DFT results

Co2PtPdCu2 (P-4m2) by MACE-MPA-0 (machine-learned potential) => E_f 0.49 eV/atom
RbBaP (F-43m) by AFQMC => volume 38.4 Å3/atom
TaWN (P4/nmm, #129) by MS2 (remark: doubtful: it includes the strain energy of another functional's geometry) => E_f -0.75 eV/atom
Hf3Ru2Ir (P4/mmm, #123) by optB88-vdW => N(E) within ~0.4 eV of E_F 0.599 states/eV per atom
USi2 (I41/amd, #141) by optB86b-vdW => N(E) within ~0.4 eV of E_F 2.017 states/eV per atom
ordered TiSe0.5S0.5 (P-6m2, #187), superlattice with a 3 + 3 repeat by DFT-PBEsol => volume 15.3 Å3/atom
LaPd2SbAs (P4/nmm, #129) by PET-OMat-S (machine-learned potential) => C44 13.72 GPa, maximum phonon frequency at Γ (simulation cell) 210.4 cm⁻¹, Poisson's ratio (Voigt–Reuss–Hill average) 0.405, longitudinal sound speed in the polycrystalline material 3.856 km s⁻¹, transverse elastic wave velocity in the polycrystal 1.538 km s⁻¹, elastic-constant Debye temperature T_D 186.1 K
ordered AgIn0.5Ga0.5O2 (P2/c, #13), superlattice with a 2 + 2 repeat by DFT-HSE06 => E_f -1.20 eV/atom
ordered KAl0.5In0.5Sb (P2/m, #10), superlattice with a 2 + 2 repeat by DFT-HSE06 => calculated VBM–CBM gap 0.69 eV
TlRbLi2TeSe (Pm, #6), superlattice with a 4 + 4 repeat by DFT-PBEsol => mean bond length at the Te site for 4-fold coordination 2.802 angstrom, mean bond length at the Se site for 4-fold coordination 2.608 angstrom
SnO (Pmn21, #31) by DFT-HSE06 (remark: doubtful) => hole effective mass (harmonic mean over directions) 0.685 m_e
ordered Pd2Al1.5Ga1.5 (P2/m, #10), superlattice with a 1 + 1 repeat by DFT-r2SCAN => N(E) within ~0.4 eV of E_F 0.228 states/eV per atom
SrCaMgPAs (Cmc21, #36) by DFT-r2SCAN (remark: doubtful: it includes the strain energy of another functional's geometry) => E_f -1.28 eV/atom
U2CuAuSn2 (P-3m1, #164), superlattice with a 2 + 2 repeat by DFT-PBEsol => N(E) within ~0.4 eV of E_F 1.499 states/eV per atom, spin polarization around the Fermi energy 41.36 %, maximum atom-resolved spin moment 2.509 μB
ordered LaAuAl0.5In0.5Ga2 (Pmm2, #25), superlattice with a 2 + 2 repeat by DFT-HSE06 => calculated VBM–CBM gap 0.00 eV
ordered Cs0.5Rb0.5Mg0.5Cd0.5Sb (Pmm2, #25), superlattice with a 1 + 1 repeat by DFT-PBEsol (remark: doubtful: the gap is so narrow that the bands may be inverted) => effective mass of electrons 0.14 m_e
InP (P42/mnm, #136) by DFT-PBEsol => hole effective mass (harmonic mean over directions) 0.171 m_e [experimental value: InP (zincblende, F-43m): hole mass = 0.6 m_e]
SrYLuH8 (Pmmm, #47), superlattice with a 1 + 1 repeat by DFT-r2SCAN => mean bond length at the Lu site for 8-fold coordination 2.167 angstrom
Ir2SnPb (P-6m2, #187) by DFT-PBEsol => E_f 0.03 eV/atom
CaMgLa2Ga8 (P-4m2, #115), superlattice with a 1 + 1 repeat by DFT-r2SCAN => volume 20.9 Å3/atom
CaHgGe (P63/mmc, #194) by DFT-r2SCAN (remark: doubtful) => N(E) within ~0.4 eV of E_F 0.181 states/eV per atom
Ti4Fe2IrRh (P4/mmm), 1 + 1 superlattice by optPBE-vdW => N(E) within ~0.4 eV of E_F 0.851 states/eV per atom, spin polarization around the Fermi energy 30.62 %, maximum atom-resolved spin moment 1.236 μB, E_MCA (positive: easy axis, negative: easy plane) -0.002 meV/atom, MAE density (easy axis if positive) -0.026 MJ/m³, orbital moment m_orb of the most strongly magnetic element 0.012 μB
MgHf2 (R-3m, #166) by HSE03 => calculated VBM–CBM gap 0.00 eV
PdCd2Cu2Au2 (Pm), 2 + 2 superlattice by PET-MAD-S 1.6 (machine-learned potential) => E_f -0.09 eV/atom